DFT results

| crystal | space group | case | functional | ionization potential [eV] |
|---|---|---|---|---|
| Ca3MgTe4 | P4/mmm | (110) surface, ending in Ca3MgTe4 over Ca3MgTe4, from the bulk band edges | HSE06 | 4.9 |
| rokühnite (FeCl2·2H2O) | - | (010) facet, terminated by 2 H, with O and FeCl2 beneath, from the bulk band edges | r2SCAN+U+rVV10 | 5.1 |
| monoclinic zirconium nitride fluoride | P21/c | (100) facet, F-terminated, with Zr beneath, from the bulk band edges | HSE06 | 6.3 |
| monoclinic C10H12CuN4O4 | P21/c | (010) facet, H-terminated, with C, H, C, H, C and N beneath, from the bulk band edges | r2SCAN+rVV10 | 4.7 |